Simulation summary

| compound | symmetry | functional | result |
|---|---|---|---|
| Mg1 Ni1 P1 | #139 | PBEsol | elastic stiffness c33 208.0 GPa; elastic stiffness c44 55.67 GPa; isotropically averaged Drude plasma energy 4.116 eV; in-plane Drude plasma frequency 4.597 eV; Drude plasma energy ħω_p along the c axis 2.924 eV; direction-averaged resistivity scaling figure of merit (ρ0λ) 18.57 10⁻¹⁶ Ω m² |
| Li1 S1 Tl1 | #129 | rev-vdW-DF2 | elastic stiffness c33 27.71 GPa; elastic stiffness c44 6.15 GPa; νH 0.326; speed of sound (longitudinal, polycrystalline) 2.556 km/s; transverse acoustic velocity vT in polycrystalline form 1.298 km/s; Debye temperature ΘD from the average sound velocity 155.3 K |